First-principles data

According to SCAN, Ti$_{3}$Co$_{3}$Si$_{2}$Ge (P-6) (remark: doubtful: it includes the strain energy of another functional's geometry) has an enthalpy of mixing ΔH$_{mix}$ from the P31m end members TiCoGe and TiCoSi of -9.861 meV per atom.